[DFT (r2SCAN)] Mo₃Al₈ (C2/m, monoclinic), -1% uniaxial strain parallel to [010]: lattice constant a = 9.196 Å, lattice constant b = 3.595 Å, lattice constant c = 10.07 Å, density = 5.121 g/cm³, mean distance to the nearest neighbour = 2.613 Å, shortest distance from Mo to its first shell of neighbours = 2.536 Å; vs experimental value: unstrained Mo3Al8 (monoclinic, C2/m): density = 5.049 g/cm³ (phase stable above 1403 K, X-ray)
[DFT (PBEsol)] HgZnSSe (P3m1, trigonal): lattice constant a = 4.064 Å, lattice constant c = 6.684 Å, density = 6.548 g/cm³, mean distance to the nearest neighbour = 2.409 Å
[DFT (PBE)] cubic barium metatitanate (Pm3̄m, cubic): lattice constant a = 4.021 Å, density = 5.954 g/cm³, mean distance to the nearest neighbour = 2.177 Å, shortest distance from Ti to its first shell of neighbours = 2.011 Å, longest distance from Ti to its first shell of neighbours = 2.011 Å; vs experimental value: a = 3.98 Å (E2_1 (perovskite type)), density = 6 g/cm³ (cubic perovskite)
[DFT (PBEsol)] SiO2 (P6222) (remark: doubtful): lattice constant a = 5.086 Å; vs experimental value: a = 5.01, c = 5.446 Å (β-quartz)
[DFT (PBE)] Li₂Ca₂SbAs (Pmm2, orthorhombic), -2.4% uniaxial strain parallel to [100]: lattice constant a = 4.091 Å, lattice constant b = 4.454 Å, lattice constant c = 7.725 Å, density = 3.429 g/cm³, mean distance to the nearest neighbour = 2.741 Å, shortest distance from Ca to its first shell of neighbours = 3.144 Å
[DFT (PBEsol)] Pd₅Ge₂Si₃ (C2/m, monoclinic), at 6 GPa: lattice constant a = 12.76 Å, lattice constant b = 3.836 Å, lattice constant c = 6.638 Å, density = 8.530 g/cm³, mean distance to the nearest neighbour = 2.410 Å, shortest distance from Pd to its first shell of neighbours = 2.342 Å
[DFT (PBE)] BaMgAs (I4/mmm, tetragonal) (remark: doubtful): lattice constant a = 5.065 Å
[DFT (PBEsol)] La₂Au₄CdGe (R3̄m, rhombohedral), (101̄0)-plane biaxial strain: +2.4%: lattice constant a = 4.711 Å, lattice constant c = 27.45 Å, density = 11.51 g/cm³, mean distance to the nearest neighbour = 2.876 Å, shortest distance from Au to its first shell of neighbours = 2.808 Å, longest distance from Au to its first shell of neighbours = 3.692 Å
[DFT (r2SCAN)] TaNbC₂ (P6̄, hexagonal): lattice constant a = 5.305 Å, lattice constant c = 6.002 Å, density = 10.14 g/cm³, mean distance to the nearest neighbour = 2.168 Å, shortest distance from Ta to its first shell of neighbours = 2.190 Å, longest distance from Ta to its first shell of neighbours = 2.212 Å
[DFT (r2SCAN)] Ag₃Cu₂NiSn₂ (Pmm2, orthorhombic): lattice constant a = 4.502 Å, lattice constant b = 5.708 Å, lattice constant c = 5.061 Å, density = 9.536 g/cm³, mean distance to the nearest neighbour = 2.715 Å, shortest distance from Cu to its first shell of neighbours = 2.657 Å
[DFT (PBEsol)] Sb₂Se₂Te, 2D sheet: lattice constant a = 4.069 Å, mean distance to the nearest neighbour = 2.856 Å, height between the outermost atoms = 7.113 Å
[DFT (PBE)] Co₂RhNiP₂ (P6̄2m, hexagonal), at 5 GPa: lattice constant a = 6.006 Å, lattice constant c = 6.561 Å, density = 8.297 g/cm³, mean distance to the nearest neighbour = 2.263 Å, shortest distance from Co to its first shell of neighbours = 2.338 Å, longest distance from Co to its first shell of neighbours = 2.909 Å